DFT results

Calculations on Ta incorporated on the Ti sublattice in rhombohedral SnB2TiO6 [R-3] (1 in every 4 substituted) with AM05 yield a net spin moment of the cell of 1 μB and a largest spin moment on one atom of 0.434 μB.